DFT results

formula; space group; case; functional; remark; result
ordered Hf0.25Ti0.75Si; Pmmm, no. 47; -; PBE; -; volume 15 Å³ per atom
AlScGa4N6; Cm, no. 8; -2.4% uniaxial deformation along [001]; r2SCAN+D3(BJ)-ATM; -; "hole mass (harmonic mean over directions) 0.711 m_e; energy relative to the unstrained cell 4.893 meV/atom; uniaxial stress, positive in tension -5.472 GPa"
TiNi4GeO8; F-43m, no. 216; (111) plane strained biaxially by +2.25%; PBE; -; magnetic moment 0.6 μB per atom
Hf9Mo3CrCo; P63/mmc; -; PBE; -; largest spin moment on one atom 0.000 μB
RbOH; Cmcm; +3% shear strain between [010] and [001]; PBE; -; computed band gap 2.9 eV
cubic TiSrO3; Pm-3m, no. 221; -; AM05; doubtful; hole mass (harmonic mean over directions) 1.139 m_e
PdTe2; -; two-dimensional (2D) nanosheet, isotropic in-plane strain of -1%; PBEsol; -; electron affinity 3.9 eV
Li3SeS2; P4/mmm, no. 123; pressurized to 15 GPa; PBEsol; -; density of states within about 0.2 eV of the Fermi level 0.235 states/eV per atom
Al2Hf3Ba3C2; P-4m2, no. 115; -; PBE; -; density of states within about 0.2 eV of the Fermi level 0.540 states/eV per atom
ordered Ga0.5Al0.5N; R-3m, no. 166; (0001) plane strained biaxially by -1%; PBE0@PBE; -; computed band gap 4.4 eV
Mo2WTaS8; Pmm2, no. 25; +0.8% uniaxial deformation along [001]; GFN1-xTB (tight binding); -; volume 17 Å³ per atom
Sc2In3Ga3O12; R3; on the lattice of Sc2Al3In3O12; PBE; -; computed smallest direct gap 2.981 eV
Sn2Ge3; Cm; +1.5% biaxial strain in the (001) plane; r²SCAN; -; volume 28 Å³ per atom
rock-salt ScS; Fm-3m, no. 225; (001) plane strained biaxially by -1%; SCAN; -; "density of states within about 0.2 eV of the Fermi level 0.500 states/eV per atom; mean Fermi velocity 7.620 10⁵ m/s; energy relative to the unstrained cell 4.053 meV/atom; mean in-plane stress, positive in tension -2.700 GPa"
Ti2CN; P4/mmm, no. 123; (100) plane strained biaxially by +1%; LAK; -; computed band gap 0.0 eV
ε-CoSi; -; (111) plane strained biaxially by +2.4%; PBEsol; -; lowest optical phonon at the zone centre (negative if imaginary) 181.6 cm⁻¹